Simulation summary

Formula & Symmetry & Case & Theory & Remark & Result \\
\hline
Sc3Au2Cu & P4/mmm & (110) surface, 11.7 Å film & HSE06 & - & workfunction 3.7 eV \\
L12 GeNi3 & - & As_Ge, 25% As doping & r2SCAN & - & a-axis length 3.536 Å; average of the 12 shortest interatomic distances from the doping site 2.504 Å; volumetric strain based on volume per atom 0.269 % \\
Bi4S2Sb2Te7 & P1, triclinic & sheet, 1 layer thick & r2SCAN+D3(BJ) & doubtful & conduction band minimum below the vacuum level 4.6 eV \\
NaRbS2Zn & C2/c, monoclinic & V_Rb^{×}, supercell size: 30 atoms & HSE06 & doubtful: a hybrid seldom loses a moment, so this one has probably kept a false state from its start & calculated largest eigenvalue gap in the neighborhood of the Fermi level 3.474 eV; calculated energy of the lowest unoccupied state relative to the highest occupied state 0.000 eV; M_tot per cell 0.000 Bohr magnetons; maximum spin magnetic moment on a single atom 0.000 Bohr magnetons \\
CdHgZnTe3 & P3m1 & Ga substituting for Cd (site 2 of 2), 1 in 8 & PBEsol+D3(BJ) & doubtful: the moment doesn't fit the electron count, so bands are partly filled on this k-mesh & M_tot per cell 0.541 Bohr magnetons; maximum spin magnetic moment on a single atom 0.084 Bohr magnetons \\
TaNb2C2 & R-3m & (11-20) surface, 6.3 Å film & PBEsol & - & density of electronic states g(E) within roughly 0.2 eV on either side of the Fermi level 0.737 states/eV per atom \\
Nb3Te2 & I4/mmm, tetragonal & sheet, 1 layer thick & rev-vdW-DF2 & - & density of electronic states g(E) within roughly 0.2 eV on either side of the Fermi level 0.511 states/eV per atom \\
AgBaMg2Pt & Fmm2, orthorhombic & - & SCAN+rVV10 & - & calculated electronic band gap 0.0 eV \\
ordered PbS0.75Se0.25 & P2/m, monoclinic & Se_S^{×} (site 1 of 3), 32-atom host supercell, chemical potentials taken from the elemental phases & optB88-vdW & doubtful: it includes the strain energy of another functional's geometry & formation energy E_f 0.4 eV \\
Co4FeNb & F-43m, cubic & V_Co^{×}, 24-atom host supercell, chemical potentials taken from the elemental phases & r2SCAN & doubtful: it includes the strain energy of another functional's geometry & formation energy E_f 0.9 eV \\
Hf2Ir2La & I4/mmm, tetragonal & La_i^{×}, supercell size: 25 atoms & r2SCAN+SOC & - & density of electronic states g(E) within roughly 0.4 eV on either side of the Fermi level 0.663 states/eV per atom \\
Ag3Al6TaTi2 & I4mm, tetragonal & Ta_Ag^{×} (next to 6 Ag, 2 Al and 4 Ti), supercell size: 48 atoms & r2SCAN & - & density of electronic states g(E) within roughly 0.4 eV on either side of the Fermi level 0.619 states/eV per atom \\
MoSe6VW & Cm, monoclinic & sheet, 1 layer thick & rVV10 & - & ionization energy 5.4 eV \\
Na2MoF6 & P-31m & - & r2SCAN & - & a-axis length 5.423 Å; unit-cell edge length c 4.683 Å; volumetric mass density 3.563 g/cm³; mean nearest-neighbour distance 2.036 Å; average nearest-neighbor distance for fluorine atoms 1.971 Å \\
ThCr2Si2-type Co2LaP2 (101) surface & - & slab thickness = 10.6 Å & LDA & - & density of electronic states g(E) within roughly 0.2 eV on either side of the Fermi level 0.819 states/eV per atom; maximum spin magnetic moment on a single atom 0.000 Bohr magnetons \\
Ga3Ge2La3Pd & P-62m, hexagonal & - & AM05 & doubtful: it includes the strain energy of another functional's geometry & formation enthalpy -0.8 eV atom⁻¹ \\